Computed values

Compound  Symmetry  Case  Theory  Remark  Result
interstitial S in the subsurface of Ni/Si-terminated NiSi(010)  -  axes b < a < c, 1.7 S atoms/nm², most stable site 2.15 to 4.3 Å deep  BEEF-vdW on rescaled rev-vdW-DF2 geometries  the same calculation in rev-vdW-DF2 missed its lab check on pure metals; metastable, as a structure with a displaced host atom lies over 1 eV lower  absorption energy (S referenced to gas-phase H2S − H2, negative = exothermic) 3.26 eV; energy relative to adsorbed S 5.03 eV
amorphous oxide with a metal composition of In:Ga:Zn = 3:1:1  -  Zn atom (neighbours O at 1.96, 2.00, 2.18 and 2.29 Å; H at 1.57 Å; nearest metal Ga at 2.94 Å; 1.57 Å from the defect) at interstitial H (charge -1; as H on metal; nearest metals Zn at 1.6 Å, In at 2.0 Å, In at 2.7 Å, Ga at 3.1 Å and In at 3.4 Å)  DFT-r2SCAN  not checked against measurements; a learned potential made the glass; usually not the lowest form at this charge; without the cell's charged background, about 0.2 eV higher per unit of positive charge; with the core hole its sign may differ  initial-state Zn 1s core-level shift (CLS) from the mean Zn binding energy in the defect-free film 0.39 eV; Zn 1s binding energy shift in the initial-state approximation, relative to the same atom without the defect 0.10 eV
the reaction CH3CH2OH* → CH3CH2O* + H* on Ir(111) precovered with 1.9 (MeCp) per nm²  -  1.61 nm² cell  RPBE//rev-vdW-DF2  -  activation barrier for the back reaction starting from separately adsorbed products 0.53 eV
m-ZrO2  -  Os substitutional on Zr, charge +3, spin 1/2, about C1 symmetry, nucleus: Zr with 7 O at 2.04 to 2.30 Å, 3.48 Å from the atom with the most spin  DFT-HSE06  hardly checked against measurements for such a metal; the isotropic part is numerically unsure by about 3 MHz; the isotropic part lacks core polarization  smallest-magnitude principal value of the ⁹¹Zr hyperfine tensor -9.68 MHz; zirconium-91 principal hyperfine coupling (intermediate in magnitude) -10.2 MHz; largest-magnitude principal value of the ⁹¹Zr hyperfine tensor -16.1 MHz
the gas-phase dissociation SnCl3(hfac)⁺ → SnCl2(hfac)⁺ + Cl  -  hfac: hexafluoroacetylacetonato  ωB97M-V//ωB97X-D3(BJ)  not checked against measurements  0 K dissociation energy 1.02 eV
the reaction MoBr2* → MoBr* + Br* on Si-terminated tetragonal MoSi2(112) precovered with 12.1 O per nm²  -  1.24 nm² cell  harmonic transition-state theory on r2SCAN+rVV10//rev-vdW-DF2  the same calculation in rev-vdW-DF2 missed its lab check on clean surfaces' barriers; the surface itself rearranges; the layer rearranges into a higher form than its reference, and a lower one may exist; the layer has a lower arrangement that the search missed; the saddle has no imaginary mode on a rigid slab; may include a further rebuilding of the surface  log10 of the reverse rate constant in s⁻¹ at 300 °C, per site at unit coverages -1.3
Mo2C  Pbcn  interstitial S, another low site, S takes a site of C and pushes that atom out, S next to 6 Mo, host C displaced off the lattice sites, 0.06 Å from the nearest ideal C site  r2SCAN+rVV10 on rescaled r2SCAN geometries  not checked against measurements; the lowest interstitial has a host atom off its site, which may take a high barrier to reach  ΔE vs. r2SCAN ground-state site (S coordinated by 6 Mo, off-site host C), excl. ZPE 0.07 eV
aqueous-phase [Pd(SO4)(OH)(H2O)2]−  -  square planar, singlet, ligand bound by 1 sulfuryl O; ligand, in any protonation state: sulfate  B3LYP-D4/C-PCM with no outer waters  -  d(Pd–O_sulfuryl) 2.021 Å; Pd–OH bond length 1.964 Å; distance from Pd to the nearest coordinated water oxygen 2.091 Å; max. palladium–water bond length r(Pd–O_w) 2.105 Å
cubic Al  Fm-3m  Nb randomly substituted for Al, 2.9 for every 100 atomic sites of the perfect crystal  DFT-PBEsol  -  mass per unit volume 2.96 g/cc; volume dilatation referred to a perfect lattice of as many sites (uncertain by no less than 0.5 percentage points) -0.1 %
h-BN  -  B-on-N antisite defect, at the measured lattice, charge +1, spin 1/2, about C1 symmetry, nucleus: B with 3 B at 1.69 to 1.83 Å and 1 N at 1.77 Å, part of the defect and with the most spin  r2SCAN on HSE06 geometries  the state is in doubt  e²qQ/h for ¹¹B -3.44 MHz; Voronoi spin population of the atom 0.378 electrons
Ga_As near the Al2O3/In0.5Ga0.5As(110) interface  -  0.7 Å into the In0.5Ga0.5As from interface 1, the upper (110) face of In0.5Ga0.5As against Al2O3, at a site bonded to 1 Al + 2 Ga + 1 In  DFT-HSE06  one site in one model; this method missed its lab check  isotropic hyperfine coupling constant A_iso of the 69Ga nucleus with the most spin density, charge state +1 -51.8 MHz
Si  -  interstitial Li adjacent to an Au substitutional, charge +1, spin 3/2, about C3v symmetry, nucleus: Si with 3 Si at 2.35 to 2.38 Å, 1 Au at 2.47 Å and 1 Li at 2.77 Å, 2.47 Å from the atom with the most spin, mean of 3 alike  r2SCAN on HSE06 geometries  the ground state is unsure  Voronoi spin population of the atom 0.251 electrons
Nb-site Au in amorphous Ni60Nb40  -  arithmetic mean over sites  DFT-r2SCAN  not checked against measurements; a learned potential made the glass; only 2 sites gave a value; sites were chosen for an easy hop of the host's atom  binding energy with an adjacent niobium vacancy, positive when binding is favorable -0.09 eV; barrier to jump into a neighbouring Nb vacancy 0.85 eV
HfSiO4 with an amorphous structure  -  reaction Hf-O + H2S → Hf-SH + H-O of one molecule with one Hf-O bond, for one 1.97 Å Hf–O bond selected for low product energy, attacked Hf coordinated by 6 O, leaving O by 2 Hf, Hf–O–Hf angle 107°  r2SCAN+rVV10  barely checked against measurements; a learned potential made the glass; other bonds change too; probably about 0.2 eV too low, to judge by coupled cluster on molecules; the search is unsure in glasses with a metal; includes the molecule's move from another atom, where it may react more easily; the attacked bond doesn't fully break  activation barrier ΔE‡ referenced to the molecule's most stable precursor state at the bond 0.91 eV
ZnO (P63mc) with P on 1.39% of the Zn sites (5.9×10²⁰ cm⁻³)  -  periodic array of neutral dopants, at the undoped r2SCAN lattice, site symmetry 3m, no spin-orbit coupling  LAK on r2SCAN geometries  the same calculation in HSE06 missed its lab check; the Fermi level is uncertain  Fermi level with the valence band maximum set to zero 2.795 eV; upward shift of the absorption onset energy 1.510 eV
amorphous gallium zinc oxide (Ga:Zn = 1:1 in atomic ratio) with interstitial oxygen  -  at a site where it rests at charge 0 as a peroxide ion, with O bonded to Zn at 1.96 Å, Zn at 2.07 Å, and O bonded to Zn at 2.03 Å, Zn at 2.16 Å, Zn at 2.19 Å, Zn at 2.42 Å  HISS  a learned potential made the glass; not checked against measurements, and a related check on crystals missed; a single hole may be bound too weakly; one site in one model; may include the glass's own relaxation; a lower form of another sort isn't counted  (-/0) acceptor level below the conduction band 1.28 eV; (2-/-) double acceptor level below the conduction band 2.50 eV; (-/0) acceptor level above the valence band 2.40 eV; (2-/-) double acceptor level above the valence band 1.18 eV
GaMe3 adsorbed on α-cristobalite SiO2(101) with 4.9 OCH3 per nm²  -  associative (non-dissociative) adsorption at 0.61 nm⁻²  ωB97M-V//r2SCAN+rVV10  not checked against measurements; at best metastable, as a reacted form is lower in r2SCAN+rVV10  adsorbate binding energy E_b (more negative = stronger binding) -0.77 eV
Ti3SiC2  P63/mmc  In on C's site  DFT-r2SCAN  -  q_Bader(In) -0.66 e; local magnetic moment on In 0 Bohr magnetons; defect relaxation volume 20.7 Å^3; shortest In-Ti interatomic distance 2.41 Å; shortest In-C interatomic distance 3.10 Å
a-InGaO (In:Ga = 1:1)  -  O atom (bonded to 2 In and 2 Ga; to 1 In and 2 Ga without the defect; 3.36 Å from the defect) at interstitial H (charge -1; as H on metal; nearest metals Ga at 1.6 Å, In at 2.0 Å, Ga at 2.7 Å, In at 2.7 Å and Ga at 3.3 Å)  HSE06 on r2SCAN geometries  such values missed their lab check; a learned potential made the glass; usually not the lowest form at this charge  ¹⁷O quadrupole coupling C_Q (eQV_zz/h) 4.62 MHz
beta-Ga2O3  C2/m  vacant Ga site adjacent to a Ca substitutional on Ga, Ga sites with 4 O ligands, mean bond length 1.84 Å, and 6 O ligands, mean bond length 2.00 Å, net spin moment 2 μB when the charge is 0 and 1 μB when it is -1  HISS  the same atoms are lower as another defect; such values missed their lab check  classical (Franck-Condon) emission energy for radiative electron capture at charge 0 1.58 eV; Franck-Condon photoionization energy for electron release from charge -1 4.40 eV
bare NiAl(110) surface  -  C atom (in a molecule with no bond to the surface; bonded to 3 C and Pt) of intact adsorbed Pt(MeCp)Me3, coverage = 1.08/nm2  r2SCAN ΔSCF on r2SCAN+rVV10 geometries  not checked against measurements  initial-state part of the C 1s shift (relative to C bonded to 3 C and Pt in gaseous Pt(MeCp)Me3, after adding the adsorbate-free surface's work function) 0.71 eV
the reaction SiH3N(CH3)2* → SiH2N(CH3)2* + H* on Si-terminated PtSi(011) (axes b < a < c) precovered with 3.8 CH3 per nm²  -  1.58 nm² cell  optB88-vdW//rev-vdW-DF2  the same calculation in rev-vdW-DF2 missed its lab check on clean surfaces' barriers  transition-state energy relative to the adsorbed reactant 0.48 eV; transition-state energy relative to that on the clean surface, both referenced to the gas phase 0.38 eV
perovskite-type PbTiO3 in which zirconium replaces 1 of the titanium atoms in 8 formula units  -  P4mm symmetry, cell clamped at its zero-stress size and shape, pseudocubic a ≤ b ≤ c, single domain, T = 0 K  DFT (LDA)  the same calculation in r2SCAN+rVV10 missed its lab check; functionals give different forms of the perovskite cell; the cell is polar, so this may be a frozen ferroelectric's response  average static dielectric constant 141; ε_s along a 197; static relative permittivity along the b axis 197; total (ionic + electronic) dielectric constant in the c direction 29.0
fluorite PtAl2(110) roughened by 0.5 monolayer of its own atoms on random lattice sites  -  mean value from 2 model surfaces, 148 Å² per periodic surface cell  PBEsol + Boltzmann transport  the same calculation in r2SCAN missed its lab check on pure metals  1 - p (0 for a specular surface) 0.732; ⟨Δρ·d⟩ per surface, average over current directions, thick film 10.61 μΩ cm nm; Δρ·d per surface, thick-film limit, I ∥ [1-10] 9.42 μΩ cm nm; Δρ·d per surface, thick-film limit, I ∥ [001] 11.81 μΩ cm nm
wurtzite GaN  P63mc  interstitial Ta, net spin 1 μB at charge +4 and 0 μB at charge +3, in a metastable form at charge +3  DD-r2SCAN  the same atoms are lower as another defect; an unsure charge correction  (3+/4+) transition level above the valence band 1.55 eV; (3+/4+) transition level below the conduction band 2.14 eV
Nb4N3  I4/mmm  dissolved Mo, rich limits set by the pure elements or spontaneous vacancies, ignoring other compounds  optB86b-vdW on r2SCAN geometries  not checked against measurements; this route is in doubt  activation energy for interstitial diffusion at equilibrium under Nb-rich conditions, referenced to the most stable site 8.70 eV; activation energy for interstitial diffusion at equilibrium under N-rich conditions, referenced to the most stable site 10.71 eV
(0001)-oriented β-Si3N4 with surface concentrations of 6.0 × 10¹⁴ NH2/cm² and 6.0 × 10¹⁴ NH/cm²  -  C atom (bonded to 3 H and O; one of 4 alike) of intact adsorbed Ti(OMe)4, coverage = 0.67/nm2  PBEsol ΔSCF on r2SCAN+rVV10 geometries  not checked against measurements  core-level C 1s binding-energy shift (relative to C bonded to 3 H and O in gaseous Ti(OMe)4) -1.31 eV
hydroxylated monoclinic HfO2(-111), with 2.3 terminal OH and 2.3 bridging OH per nm²  -  reaction Cr(CO)6 → Cr(CO)5* + CO (neutral ligand's displacement), 1.31 nm² cell  transition-state theory on ωB97M-V//r2SCAN+rVV10  not checked against measurements; a more strongly bound state lies off this path; the barrier may be largely the molecule's release from another site  log10 of the rate coefficient in s⁻¹ for crossing the barrier out of the adsorbed state at 100 °C -5.3; log10 of the rate coefficient in s⁻¹ for crossing the barrier out of the adsorbed state at 200 °C -1.3; log10 of the rate coefficient in s⁻¹ for crossing the barrier out of the adsorbed state at 300 °C 1.4; log10 of the rate coefficient in s⁻¹ for crossing the barrier out of the adsorbed state at 400 °C 3.3
unterminated a-InGaZnO4 slab  -  etch step *GaF + HF(g) → *GaF-F + H (on 1 O), where F is shared with In (HF splitting its H-F bond; once the site has reacted with 1 HF), at a site with one Ga that starts bonded to O at 1.87, O at 1.89, O at 1.90, O at 1.94 and F at 2.20 Å, 1.16 nm² cell  HSE06-D3(BJ)//r2SCAN+rVV10  one patch of a glass that a learned potential made; the product is barely a minimum; the reference surface relaxed to a lower form  calculated post-reaction thin-slab bandgap (products adsorbed, surface states included) 3.02 eV
vacant Si site near the interface of SiO2 on 4H-SiC(1-100)  -  site coordinated to 4 C in the 4H-SiC layer, at a distance of 3.8 Å from interface 2  DFT-HSE06  one site in one model; a metastable level; this method missed its lab check  ε(-1/-2) − E_VBM, 4H-SiC 2.41 eV; -1/-2 transition level below the CBM of 4H-SiC 0.72 eV; ε(-1/-2) − E_VBM, a-SiO2 4.91 eV; E_CBM(a-SiO2) − ε(-1/-2) 2.57 eV
trigonal YOF  -  interstitial Cr  DFT-r2SCAN  may be far off, from a poor partition  Bader charge on Cr for defect charge state q = -1 0.72 e
cubic Y2O3  -  O interstitial, total spin moment of 1 μB in the -1 charge state and 0 μB in the -2 charge state  HISS  one charge is never the lowest (negative U); such barriers missed their lab check, and real ones can be far lower  classical e⁻ capture barrier (CCD curve crossing, q_initial = -1) 0.81 eV; Marcus-theory energy barrier to electron capture, initial charge -1 1.01 eV